Simulation summary

At the OFR2 level, rhombohedral Sc3VO6 in No. 146 (remark: doubtful: it includes the strain energy of another functional's geometry) shows an alloy formation enthalpy from the R-3c parent compounds V2O3 and Sc2O3 of 40.99 meV atom⁻¹.